DFT results

formula & space group & case & functional & remark & result & measured \\
\hline
NbV₂Ge & Ama2 & - & r2SCAN & - & calculated density 7.605 g/cc; nearest-neighbor distance averaged over all atoms 2.483 Å; lattice parameter along the a axis 4.917 Å; lattice parameter b 6.844 Å; unit-cell edge length c 6.940 Å; mean Ge-site bond distance (CN = 12) 2.733 Å & - \\
CuCdZn₂O₄ & P3m1 & - & r2SCAN & - & calculated density 6.020 g/cc; nearest-neighbor distance averaged over all atoms 1.987 Å; lattice parameter along the a axis 3.266 Å; unit-cell edge length c 11.07 Å; mean Cu-site bond distance (CN = 4) 1.984 Å & - \\
TiTa7 & P4/mmm & - & r2SCAN & - & calculated density 15.19 g/cc; nearest-neighbor distance averaged over all atoms 2.855 Å; lattice parameter along the a axis 4.676 Å; unit-cell edge length c 6.571 Å; mean Ta-site bond distance (CN = 8) 2.857 Å & - \\
ScSb₃S₃Te₃ & Pm & - & r²SCAN+D3(BJ) & - & calculated density 5.106 g/cc; nearest-neighbor distance averaged over all atoms 2.661 Å; lattice parameter along the a axis 7.058 Å; lattice parameter b 4.041 Å; unit-cell edge length c 10.46 Å; β (conventional cell) 104.1 degrees & - \\
LuSe₃ & Cmcm & - & r²SCAN+D3(BJ) & - & calculated density 7.718 g/cc; nearest-neighbor distance averaged over all atoms 2.783 Å; lattice parameter along the a axis 3.846 Å; lattice parameter b 23.96 Å; unit-cell edge length c 3.846 Å; mean Lu-site bond distance (CN = 9) 2.936 Å & - \\
CrCo₂ & Cm & - & PBEsol & - & calculated density 9.148 g/cc; nearest-neighbor distance averaged over all atoms 2.417 Å; lattice parameter along the a axis 8.971 Å; lattice parameter b 2.447 Å; unit-cell edge length c 5.797 Å; β (conventional cell) 104.3 degrees & - \\
MgMnFe2N & P4/mmm & - & PBEsol & - & calculated density 6.361 g/cc; nearest-neighbor distance averaged over all atoms 2.036 Å; lattice parameter along the a axis 3.782 Å; unit-cell edge length c 3.740 Å; mean Fe-site bond distance (CN = 2) 1.891 Å & - \\
La₂NiLiGe₄ & Amm2 & - & PBEsol & - & calculated density 6.805 g/cc; nearest-neighbor distance averaged over all atoms 2.578 Å; lattice parameter along the a axis 4.194 Å; lattice parameter b 4.275 Å; unit-cell edge length c 17.26 Å; mean Li-site bond distance (CN = 5) 2.493 Å & - \\
CoNiAlSi₂ & Cm & - & r2SCAN & - & calculated density 5.441 g/cc; nearest-neighbor distance averaged over all atoms 2.264 Å & - \\
FeCoF6 & R-3 & - & r2SCAN & - & calculated density 3.811 g/cc; nearest-neighbor distance averaged over all atoms 1.911 Å; lattice parameter along the a axis 5.131 Å; unit-cell edge length c 13.12 Å; mean Fe-site bond distance (CN = 6) 1.918 Å & - \\
Mn₃Ir & I4/mmm & - & PBEsol & - & calculated density 13.01 g/cc; nearest-neighbor distance averaged over all atoms 2.511 Å; lattice parameter along the a axis 3.570 Å; unit-cell edge length c 14.30 Å; mean Ir-site bond distance (CN = 12) 2.526 Å & Mn3Ir (L12 (AuCu3 type), Pm-3m): density 11070 kg/m³ \\
TiTa3CN3 & P3m1 & - & r2SCAN & - & calculated density 12.49 g/cc; nearest-neighbor distance averaged over all atoms 2.172 Å; lattice parameter along the a axis 3.040 Å; unit-cell edge length c 10.70 Å; mean Ta-site bond distance (CN = 6) 2.215 Å & - \\
ScCl₃ (scandium chloride) & P2₁/c & at 8 GPa & rev-vdW-DF2 & - & calculated density 3.324 g/cc; nearest-neighbor distance averaged over all atoms 2.471 Å; mean Sc-site bond distance (CN = 4) 2.463 Å & ScCl3 (rhombohedral, R-3) at ambient pressure: density 2.39 g/cm³ (298 K, X-ray density) \\
CrPtF₆ & P1̄ & spins alternating (100) planes & PBEsol & - & calculated density 6.079 g/cc; nearest-neighbor distance averaged over all atoms 1.900 Å & - \\
Ba₂RuZnO₆ & Fm3̄m & - & r2SCAN & not the ground state & calculated density 6.794 g/cc; nearest-neighbor distance averaged over all atoms 2.131 Å; lattice parameter along the a axis 8.068 Å; mean Ba-site bond distance (CN = 12) 2.854 Å & - \\
BaPbRuGe2 & I4mm & - & r2SCAN & - & calculated density 8.210 g/cc; nearest-neighbor distance averaged over all atoms 2.726 Å; lattice parameter along the a axis 4.740 Å; unit-cell edge length c 10.64 Å; mean Ru-site bond distance (CN = 5) 2.535 Å & - \\